CuNiTe2 (P-3m1) by r2SCAN => density ρ 8.08 g/cm3, E_hull (compound itself excluded from the hull) 99 meV per atom, cohesive energy (E_coh) 3.34 eV/atom, D(EF) 0.56 per eV per atom
BePt2Li (#225) by PBEsol => density ρ 14.72 g/cm3, E_hull (compound itself excluded from the hull) 22 meV per atom, D(EF) 0.23 per eV per atom
PbCe2ThGe4O16 (C2) by r2SCAN => density ρ 7.24 g/cm3, E_hull (compound itself excluded from the hull) 48 meV per atom, cohesive energy (E_coh) 5.68 eV/atom
yttrium dialuminide (#141) by r2SCAN => density ρ 3.50 g/cm3, E_hull (compound itself excluded from the hull) 126 meV per atom, cohesive energy (E_coh) 4.22 eV/atom, D(EF) 0.59 per eV per atom [measured: YAl2 (Fd-3m): density = 3.933 g/cm³ (X-ray density)]
RbLiY2Ge2S6 (P21/m) by r2SCAN+rVV10 => density ρ 3.36 g/cm3, E_hull (compound itself excluded from the hull) 90 meV per atom, cohesive energy (E_coh) 4.63 eV/atom
InScS2 (#166) by r2SCAN+rVV10 => density ρ 4.17 g/cm3, E_hull (compound itself excluded from the hull) 47 meV per atom, cohesive energy (E_coh) 4.77 eV/atom
Sn4Pd2CdCaO12 (#47) by r2SCAN+rVV10 => density ρ 6.88 g/cm3, E_hull (compound itself excluded from the hull) 25 meV per atom, cohesive energy (E_coh) 4.80 eV/atom
PtGe2O6 (#60) by r2SCAN => density ρ 8.31 g/cm3, E_hull (compound itself excluded from the hull) 57 meV per atom, cohesive energy (E_coh) 4.75 eV/atom
La4NaKGe2Te3 (#156) by PBEsol => density ρ 5.28 g/cm3, E_hull (compound itself excluded from the hull) 111 meV per atom, D(EF) 0.13 per eV per atom
AlLiSiTe2Se2 (#5) by r2SCAN+rVV10 => density ρ 4.06 g/cm3, E_hull (compound itself excluded from the hull) 51 meV per atom, cohesive energy (E_coh) 3.64 eV/atom
GaSrNaO3 (#9) by r2SCAN => density ρ 4.07 g/cm3, E_hull (compound itself excluded from the hull) 30 meV per atom, cohesive energy (E_coh) 4.71 eV/atom
caesium tungstate (#62) by r2SCAN+rVV10 => density ρ 5.40 g/cm3, E_hull (compound itself excluded from the hull) -115 meV per atom, cohesive energy (E_coh) 5.45 eV/atom
Ta2AlGd2RbO10 (#15) by r2SCAN+rVV10 => density ρ 7.52 g/cm3, cohesive energy (E_coh) 7.01 eV/atom
AlMn5B4 (#47) by r2SCAN => density ρ 5.93 g/cm3, E_hull (compound itself excluded from the hull) 88 meV per atom, cohesive energy (E_coh) 4.80 eV/atom, D(EF) 0.38 per eV per atom
ReV5Si2 (#115) by r2SCAN => density ρ 8.02 g/cm3, E_hull (compound itself excluded from the hull) -40 meV per atom, cohesive energy (E_coh) 5.62 eV/atom, D(EF) 0.42 per eV per atom
LiBiMg7Sn3O16 (P2) by r2SCAN => density ρ 5.09 g/cm3, E_hull (compound itself excluded from the hull) 9 meV per atom, cohesive energy (E_coh) 4.86 eV/atom
Bi3Te2S (#164) by r2SCAN+rVV10 => density ρ 7.82 g/cm3, E_hull (compound itself excluded from the hull) 53 meV per atom, cohesive energy (E_coh) 2.85 eV/atom [measured: density = 8.03 g/cm³ (sulphotsumoite, from X-ray cell)]
AlGaN2 (#216) by r2SCAN => density ρ 4.75 g/cm3, E_hull (compound itself excluded from the hull) 20 meV per atom, cohesive energy (E_coh) 5.12 eV/atom
CuBiTe2 (#62) by r2SCAN+D4 => density ρ 7.34 g/cm3, E_hull (compound itself excluded from the hull) 47 meV per atom
Cu16CdGa15Se16S15At (P1) by PBEsol => density ρ 5.28 g/cm3, E_hull (compound itself excluded from the hull) 28 meV per atom
Zr9Sc4S24 (#8) by r2SCAN+rVV10 => density ρ 3.55 g/cm3, E_hull (compound itself excluded from the hull) 10 meV per atom, cohesive energy (E_coh) 5.80 eV/atom
In2Ag5O6 (#162) by r2SCAN => density ρ 7.81 g/cm3, E_hull (compound itself excluded from the hull) 27 meV per atom, cohesive energy (E_coh) 3.57 eV/atom, D(EF) 0.45 per eV per atom
Cu7Pt12Pd12Ir (#221) by r2SCAN => density ρ 15.41 g/cm3, E_hull (compound itself excluded from the hull) 25 meV per atom, D(EF) 1.00 per eV per atom
trinickel boride (#62) by r2SCAN+rVV10 => density ρ 8.55 g/cm3, cohesive energy (E_coh) 5.50 eV/atom, D(EF) 0.648 per eV per atom [measured: density = 8.17 g/cm³ (298 K)]
SbP2 (#10) by r2SCAN+rVV10 => density ρ 4.22 g/cm3, E_hull (compound itself excluded from the hull) 82 meV per atom, cohesive energy (E_coh) 3.21 eV/atom, D(EF) 0.06 per eV per atom
Zr12CsGe12Sb8Te4 (#139) by r2SCAN+rVV10 => density ρ 7.27 g/cm3, E_hull (compound itself excluded from the hull) 10 meV per atom, cohesive energy (E_coh) 4.93 eV/atom, D(EF) 0.29 per eV per atom
HfSrP2 (#166) by r2SCAN => density ρ 5.99 g/cm3, E_hull (compound itself excluded from the hull) -57 meV per atom, cohesive energy (E_coh) 5.13 eV/atom, D(EF) 0.09 per eV per atom
AlLa3 (#221) by r2SCAN => density ρ 5.95 g/cm3, E_hull (compound itself excluded from the hull) 39 meV per atom, cohesive energy (E_coh) 4.07 eV/atom, D(EF) 1.45 per eV per atom [measured: density = 5.576 g/cm³ (cubic, X-ray density)]
pyrite-type CdS2 by r2SCAN => density ρ 4.59 g/cm3, E_hull (compound itself excluded from the hull) 51 meV per atom, cohesive energy (E_coh) 2.82 eV/atom
Au2K4Se (#139) by r2SCAN+rVV10 => density ρ 4.58 g/cm3, E_hull (compound itself excluded from the hull) 43 meV per atom, cohesive energy (E_coh) 2.66 eV/atom
TiWSiO4(PO4)2 (P-1) by r2SCAN+U+rVV10 => density ρ 3.72 g/cm3, E_hull (compound itself excluded from the hull) 44 meV per atom
NbLiNa2Si4O12 (#4) by r2SCAN => density ρ 3.22 g/cm3, E_hull (compound itself excluded from the hull) 32 meV per atom, cohesive energy (E_coh) 5.96 eV/atom